r²SCAN gives La substituting for Ba in BaPdNiZn (R3m) (1 in 8) a N(E) within ~0.4 eV of EF of 0.525 states/eV per atom. r2SCAN+SOC gives a Ru-for-Pd substitution (Ru(Pd)) in A15 PdV3 (Pm-3n) (1 in 8) a N(E) within ~0.4 eV of EF of 1.173 states/eV per atom. vdW-DF3-opt1 gives an Au-for-Cu substitution (AuCu) in intermetallic CaY2Cu (P4/mmm) (1 in 8) a N(E) within ~0.4 eV of EF of 1.274 states/eV per atom. HSE03 gives GeSi4Sn3 (Cmm2) a N(E) within ~0.4 eV of EF of 0.029 states/eV per atom. HSE03 gives a Pb-for-Al substitution (PbAl) in intermetallic Cu4Al (P213) (1 in 8) a N(E) within ~0.4 eV of EF of 0.194 states/eV per atom. GGA-PBEsol predicts that a neutral In vacancy in Mg3Au2In (Pmc21) (24-atom cell) has a N(E) within ~0.4 eV of EF of 0.334 states/eV per atom. HSE gives an As-for-P substitution (AsP) in yttrium palladium phosphide (Y2Pd6P3) (P31m) (1 in 9) a N(E) within ~0.4 eV of EF of 0.362 states/eV per atom. LDA gives Sb substituting for Bi (12-fold site) in Ba2GaBi5 (I4mm) (1 in 20) (remark: doubtful) a N(E) within ~0.4 eV of EF of 0.452 states/eV per atom. HSE predicts that a neutral Mn vacancy (13-fold site) in Mn6BGe2 (P-62m) (27-atom cell) has a N(E) within ~0.4 eV of EF of 0.359 states/eV per atom, a spin polarization P close to the Fermi level of -39.61 %, a total magnetic moment per cell of 58 Bohr magnetons and a max. atomic spin moment ms of 3.742 Bohr magnetons. GGA-PBEsol predicts that intermetallic SrAgAl3Ga3 (P4mm) has a N(E) within ~0.4 eV of EF of 0.268 states/eV per atom, a maximum phonon frequency at Γ (simulation cell) of 319.4 cm-1 and an excess enthalpy over a mechanical mixture of P4/mmm SrAgAl6 and P4/mmm SrAgGa6 of -23.88 meV/atom. LDA predicts that a neutral Al-site vacancy (VAl) (next to 3 Ag and 9 Al) in intermetallic Ag3Al5 (P2/m) (32-atom cell) has a N(E) within ~0.4 eV of EF of 0.331 states/eV per atom. rVV10 gives U2Co3Si (P63/mmc) a N(E) within ~0.4 eV of EF of 1.525 states/eV per atom, a spin polarization P close to the Fermi level of 10.08 % and a max. atomic spin moment ms of 0.347 Bohr magnetons.